Computed values

We ran r²SCAN molecular dynamics on a recoiling N atom in Si2N2O (sinoite structure, axes c < b < a, bonded to 3 Si, 200-atom cell at 0 K, kicked about 3° off [001], 63° from pointing at a bonded neighbour, on a line that passes 0.2 Å from the N atom 4.8 Å ahead, one trajectory after a recoil of 61.6 eV) and found that its potential energy increase ΔU with respect to the ideal lattice after 2.32 fs is 4.28 eV, its potential energy increase ΔU with respect to the ideal lattice after 3.5 fs is 7.21 eV, its potential energy increase ΔU with respect to the ideal lattice after 5.12 fs is 11.58 eV, its potential energy increase ΔU with respect to the ideal lattice after 7.69 fs is 27.16 eV, its potential energy increase ΔU with respect to the ideal lattice after 11.58 fs is 19.72 eV and its potential energy increase ΔU with respect to the ideal lattice after 17.21 fs is 21.94 eV.
We ran DFT-r2SCAN on a lattice F atom given an initial recoil energy in AlF$_{3}$ (α-AlF$_{3}$, 2-fold coordinated by Al, 176-atom supercell at 0 K, recoil along [0.76 0.24 -1 0.91], 28° from the nearest bond direction, impact parameter 0.7 Å to the F atom 5.0 Å ahead, single trajectory at 46.9 eV recoil energy) (remark: not checked against measurements) and found that its highest potential energy of any trajectory frame, referenced to the ideal crystal is 30.54 eV.
We ran PBEsol on r²SCAN geometries on a lattice O atom given an initial recoil energy in ZnGaInO$_{4}$ (layered, Ga/Zn-ordered structure, axes b < a < c, bonded to 3 In and 1 Zn, 182-atom cell at 0 K, kicked along [0.54 -0.85 1], 38° from pointing at a bonded neighbour, on a line that passes 0.7 Å from the O atom 4.7 Å ahead, one trajectory after a recoil of 18.8 eV) (remark: not checked against measurements; may be off, as a trajectory didn't conserve energy well) and found that its highest potential energy of any trajectory frame, referenced to the ideal crystal is 13.46 eV.
We ran PBEsol on r²SCAN geometries on a lattice Sb atom given an initial recoil energy in Sb$_{2}$Te$_{3}$ (tetradymite structure, primary knock-on with 6 Te bonds, 140 atoms at 0 K, r2SCAN+rVV10 cell, initial momentum along [-0.07 1 -0.93 -0.04], 44° from the nearest bonded neighbour, 2.0 Å impact parameter on the Sb atom 3.8 Å ahead, recoil energy 9.95 eV, single run) (remark: not checked against measurements) and found that its highest potential energy of any trajectory frame, referenced to the ideal crystal is 6.37 eV.
We ran r²SCAN molecular dynamics on a lattice W atom given an initial recoil energy in WS$_{2}$ (2H, PKA with 6 S neighbours, 150 atoms, T = 0 K, r2SCAN+rVV10 lattice, direction [1 -0.71 -0.29 -0.73], 24° from the closest bond vector, passing 1.0 Å from the S atom 2.2 Å ahead, one run with E$_{PKA}$ = 18.8 eV) and found that its potential energy increase ΔU with respect to the ideal lattice after 10.43 fs is 2.77 eV, its potential energy increase ΔU with respect to the ideal lattice after 13.19 fs is 3.96 eV, its potential energy increase ΔU with respect to the ideal lattice after 19.23 fs is 5.50 eV, its potential energy increase ΔU with respect to the ideal lattice after 29.25 fs is 6.51 eV, its potential energy increase ΔU with respect to the ideal lattice after 41.56 fs is 9.83 eV and its potential energy increase ΔU with respect to the ideal lattice after 62.91 fs is 11.49 eV.
We ran r²SCAN molecular dynamics on a lattice Ga atom given an initial recoil energy in cubic GaP [F$\bar{4}$3m] (144-atom simulation box at 0 K, individual trajectory at recoil energy 35.7 eV, 4 bonded P neighbours, impulse along [1 1 0.17] at 28° to the direction towards one of them, Ga atom 3.8 Å forward along the recoil axis and 0.5 Å off it) and found that its potential energy increase ΔU with respect to the ideal lattice after 5.7 fs is 2.27 eV, its potential energy increase ΔU with respect to the ideal lattice after 8.06 fs is 4.79 eV, its potential energy increase ΔU with respect to the ideal lattice after 11.87 fs is 8.20 eV, its potential energy increase ΔU with respect to the ideal lattice after 17.62 fs is 6.56 eV, its potential energy increase ΔU with respect to the ideal lattice after 26.13 fs is 10.23 eV and its potential energy increase ΔU with respect to the ideal lattice after 38.09 fs is 15.24 eV.
We ran HSE06 on r²SCAN geometries on a lattice As atom given an initial recoil energy in cubic AlAs [F$\bar{4}$3m] (144-atom simulation box at 0 K, individual trajectory at recoil energy 17.2 eV, 4 bonded Al neighbours, impulse along [0.75 0.4 1] at 54° to the direction towards one of them, As atom 3.8 Å forward along the recoil axis and 1.4 Å off it) (remark: not checked against measurements) and found that its highest potential energy of any trajectory frame, referenced to the ideal crystal is 14.24 eV.